compound, space group, case, method, remark, result
Ga2Al4O9, P-3c1, temperature: 300, r²SCAN, -, lattice thermal conductivity in its best direction at 300 K by the Boltzmann equation in r2SCAN 17.78 W/(m K); mean lattice thermal conductivity with one isotope of each element at 300 K by the Boltzmann equation in r2SCAN 15.82 W/(m K); share of the heat-carrying phonons' scattering that is by four-phonon collisions at 300 K by the Boltzmann equation in r2SCAN 3.0 %; free path beyond which half of the heat is carried at 300 K by the Boltzmann equation in r2SCAN 82.5 nm; lattice thermal conductivity along a at 300 K by the Boltzmann equation in r2SCAN 14.58 W/(m K); lattice thermal conductivity along b at 300 K by the Boltzmann equation in r2SCAN 14.58 W/(m K)
LiMoO2, F-43m, -, r²SCAN, -, lattice thermal conductivity in its best direction at 300 K by the Boltzmann equation in r2SCAN 12.73 W/(m K)
rhombohedral Al₄GeSiAs₄, R3m, temperature: 300, r²SCAN, -, lattice thermal conductivity in its best direction at 300 K by the Boltzmann equation in r2SCAN 83.78 W/(m K); mean lattice thermal conductivity with one isotope of each element at 300 K by the Boltzmann equation in r2SCAN 81.30 W/(m K); share of the heat-carrying phonons' scattering that is by four-phonon collisions at 300 K by the Boltzmann equation in r2SCAN 16.7 %; free path beyond which half of the heat is carried at 300 K by the Boltzmann equation in r2SCAN 354.3 nm; lattice thermal conductivity along a at 300 K by the Boltzmann equation in r2SCAN 83.78 W/(m K); lattice thermal conductivity along b at 300 K by the Boltzmann equation in r2SCAN 83.78 W/(m K)
rhombohedral AlCdSbTe, R3m, temperature: 300, r²SCAN, -, lattice thermal conductivity in its best direction at 300 K by the Boltzmann equation in r2SCAN 9.54 W/(m K); mean lattice thermal conductivity with one isotope of each element at 300 K by the Boltzmann equation in r2SCAN 8.97 W/(m K); share of the heat-carrying phonons' scattering that is by four-phonon collisions at 300 K by the Boltzmann equation in r2SCAN 19.3 %; free path beyond which half of the heat is carried at 300 K by the Boltzmann equation in r2SCAN 61.3 nm; lattice thermal conductivity along a at 300 K by the Boltzmann equation in r2SCAN 9.54 W/(m K); lattice thermal conductivity along b at 300 K by the Boltzmann equation in r2SCAN 9.54 W/(m K)
tetragonal BeZnSe₂, I4̄2d, "temperature: 300, grain: 20", r2SCAN+rVV10, -, lattice thermal conductivity in its best direction at 300 K by the Boltzmann equation in r2SCAN 18.75 W/(m K); mean lattice thermal conductivity with one isotope of each element at 300 K by the Boltzmann equation in r2SCAN 19.97 W/(m K); share of the heat-carrying phonons' scattering that is by four-phonon collisions at 300 K by the Boltzmann equation in r2SCAN 8.0 %; free path beyond which half of the heat is carried at 300 K by the Boltzmann equation in r2SCAN 175.5 nm; lattice thermal conductivity along a at 300 K by the Boltzmann equation in r2SCAN 18.75 W/(m K); lattice thermal conductivity along b at 300 K by the Boltzmann equation in r2SCAN 18.75 W/(m K)
Be6PdPtTe8, Pmm2, temperature: 300, r2SCAN+rVV10, -, lattice thermal conductivity in its best direction at 300 K by the Boltzmann equation in r2SCAN 25.61 W/(m K); mean lattice thermal conductivity with one isotope of each element at 300 K by the Boltzmann equation in r2SCAN 22.24 W/(m K); share of the heat-carrying phonons' scattering that is by four-phonon collisions at 300 K by the Boltzmann equation in r2SCAN 7.9 %; free path beyond which half of the heat is carried at 300 K by the Boltzmann equation in r2SCAN 81.1 nm; lattice thermal conductivity along a at 300 K by the Boltzmann equation in r2SCAN 25.61 W/(m K); lattice thermal conductivity along b at 300 K by the Boltzmann equation in r2SCAN 24.57 W/(m K)
hexagonal BeO, P6₃mc, -, r²SCAN, -, lattice thermal conductivity in its best direction at 300 K by the Boltzmann equation in r2SCAN 339.75 W/(m K)
wurtzite BeTe, -, temperature: 300, r²SCAN, -, lattice thermal conductivity in its best direction at 300 K by the Boltzmann equation in r2SCAN 61.47 W/(m K); mean lattice thermal conductivity with one isotope of each element at 300 K by the Boltzmann equation in r2SCAN 119.32 W/(m K); share of the heat-carrying phonons' scattering that is by four-phonon collisions at 300 K by the Boltzmann equation in r2SCAN 10.3 %; free path beyond which half of the heat is carried at 300 K by the Boltzmann equation in r2SCAN 138.6 nm; lattice thermal conductivity along a at 300 K by the Boltzmann equation in r2SCAN 61.47 W/(m K); lattice thermal conductivity along b at 300 K by the Boltzmann equation in r2SCAN 61.47 W/(m K)
cubic BiYRa₂O₆, Fm3̄m, temperature: 300, r²SCAN, -, lattice thermal conductivity in its best direction at 300 K by the Boltzmann equation in r2SCAN 3.80 W/(m K); mean lattice thermal conductivity with one isotope of each element at 300 K by the Boltzmann equation in r2SCAN 3.80 W/(m K); share of the heat-carrying phonons' scattering that is by four-phonon collisions at 300 K by the Boltzmann equation in r2SCAN 16.2 %; free path beyond which half of the heat is carried at 300 K by the Boltzmann equation in r2SCAN 9.6 nm; lattice thermal conductivity along a at 300 K by the Boltzmann equation in r2SCAN 3.80 W/(m K); lattice thermal conductivity along b at 300 K by the Boltzmann equation in r2SCAN 3.80 W/(m K)
monoclinic ScSe₂, C2/m, temperature: 300, r²SCAN, -, lattice thermal conductivity in its best direction at 300 K by the Boltzmann equation in r2SCAN 7.64 W/(m K); mean lattice thermal conductivity with one isotope of each element at 300 K by the Boltzmann equation in r2SCAN 5.87 W/(m K); share of the heat-carrying phonons' scattering that is by four-phonon collisions at 300 K by the Boltzmann equation in r2SCAN 7.7 %; free path beyond which half of the heat is carried at 300 K by the Boltzmann equation in r2SCAN 31.0 nm; lattice thermal conductivity along a at 300 K by the Boltzmann equation in r2SCAN 2.81 W/(m K); lattice thermal conductivity along b at 300 K by the Boltzmann equation in r2SCAN 7.64 W/(m K)
Cu2CdSiTeSe3, Cm, -, r²SCAN, -, lattice thermal conductivity in its best direction at 300 K by the Boltzmann equation in r2SCAN 3.44 W/(m K)
orthorhombic Al₉Sb₅Te₆, Pmm2, temperature: 300, r2SCAN+rVV10, -, lattice thermal conductivity in its best direction at 300 K by the Boltzmann equation in r2SCAN 9.06 W/(m K); mean lattice thermal conductivity with one isotope of each element at 300 K by the Boltzmann equation in r2SCAN 5.12 W/(m K); share of the heat-carrying phonons' scattering that is by four-phonon collisions at 300 K by the Boltzmann equation in r2SCAN 12.1 %; free path beyond which half of the heat is carried at 300 K by the Boltzmann equation in r2SCAN 45.3 nm; lattice thermal conductivity along a at 300 K by the Boltzmann equation in r2SCAN 9.06 W/(m K); lattice thermal conductivity along b at 300 K by the Boltzmann equation in r2SCAN 3.55 W/(m K)
orthorhombic GeAsSe, Pnna, -, r2SCAN+rVV10, -, lattice thermal conductivity in its best direction at 300 K by the Boltzmann equation in r2SCAN 5.24 W/(m K)
monoclinic Ag₇CuMg₈Sb₈, C2, temperature: 300, r2SCAN+rVV10, -, lattice thermal conductivity in its best direction at 300 K by the Boltzmann equation in r2SCAN 0.64 W/(m K); mean lattice thermal conductivity with one isotope of each element at 300 K by the Boltzmann equation in r2SCAN 0.59 W/(m K); share of the heat-carrying phonons' scattering that is by four-phonon collisions at 300 K by the Boltzmann equation in r2SCAN 21.7 %; free path beyond which half of the heat is carried at 300 K by the Boltzmann equation in r2SCAN 14.8 nm; lattice thermal conductivity along a at 300 K by the Boltzmann equation in r2SCAN 0.57 W/(m K); lattice thermal conductivity along b at 300 K by the Boltzmann equation in r2SCAN 0.64 W/(m K)
monoclinic AlVO₄H₂, C2/m, temperature: 300, r2SCAN+rVV10, without scattering by spins, lattice thermal conductivity in its best direction at 300 K by the Boltzmann equation in r2SCAN 62.21 W/(m K); mean lattice thermal conductivity with one isotope of each element at 300 K by the Boltzmann equation in r2SCAN 48.95 W/(m K); lattice thermal conductivity along a at 300 K by the Boltzmann equation in r2SCAN 25.16 W/(m K); lattice thermal conductivity along b at 300 K by the Boltzmann equation in r2SCAN 60.59 W/(m K); lattice thermal conductivity along c at 300 K by the Boltzmann equation in r2SCAN 62.18 W/(m K)
cubic BaSnO3, Pm-3m, -, r²SCAN, -, lattice thermal conductivity in its best direction at 300 K by the Boltzmann equation in r2SCAN 8.42 W/(m K)